[r²SCAN+rVV10] scheelite scandium vanadate, Pt on the vanadium site (Pt_{V}), 1/4 substitution: substitution energy = 8.94 eV
[r²SCAN] C8NbTa7 [P2/m, #10], B on the C site (BC) (site 4 of 4), 1/16 substitution: substitution energy = 0.05 eV
[HSE] GaSe4Ta4Te4 [F-43m, #216], Ge on the Ga site (GeGa), 1/4 substitution: substitution energy = 1.36 eV
[HSE] hP12-WB2 [P63/mmc], Mn substituting for W, 1 in 16: substitution energy = 2.37 eV